Calculated properties

HSE06 hybrid DFT gives a (100) film of Sr2Pd2Ga (about 10 Å thick (on the ordered crystal's own axes), with Eu for the outermost Sr) a work function of 2.89 eV.
optB88-vdW gives a (110) slab of AlZn$_2$La$_3$ (~13 Å thick, outermost Al replaced by In) a work function of 2.58 eV.
DFT (PBEsol) gives the (10$\bar{1}$0) surface of Al$_2$InC (space group P6$_3$/mmc) (thickness t = 10.8 Å) a work function of 3.83 eV.
DFT (PBEsol) predicts that the (0001) surface of PdCo (space group R$\bar{3}$m) (thickness t = 8.4 Å) has a work function of 5.06 eV.
DFT (PBEsol) predicts that the (110) surface of Ta$_3$As (space group I$\bar{4}$) (thickness t = 14.5 Å) has a work function of 3.82 eV.
DFT (PBEsol) gives the (10$\bar{1}$0) surface of IrMgGe (space group P$\bar{6}$2m) (thickness t = 22.8 Å) a work function of 4.15 eV.
rVV10 gives the (001) surface of UAs (space group Fm-3m) (17.1 Å film) a work function of 3.91 eV.
r2SCAN meta-GGA predicts that the (0001) surface of Ir3Rh3Pt (space group R-3) (8.8 Å film) has a work function of 5.38 eV.
DFT (PBEsol) predicts that the (010) surface of Al$_2$Ga$_2$AsSb$_3$ (space group Cm) (thickness t = 6.4 Å) (remark: doubtful) has a work function of 4.89 eV.
HSE12 gives the (10-10) surface of Sc3Pt2Ga3 (space group P-62m) (12.2 Å film) (remark: doubtful) a work function of 3.57 eV.
DFT (PBEsol) gives a (100) slab of Hf$_5$C$_4$N (slab thickness ca. 11 Å, Miller indices {310} in the underlying cubic lattice, O substitution at the outermost C positions) a work function of 2.27 eV.
mBEEF gives the (100) surface of Pt$_4$Rh$_3$Ru$_2$ (space group C2/m) (thickness t = 10.9 Å) a work function of 5.16 eV.